* BaSrPo2 (P4/mmm): MS2 BaPo–SrPo mixing energy (Fm$\bar{3}$m endmembers as reference) 17.72 meV atom⁻¹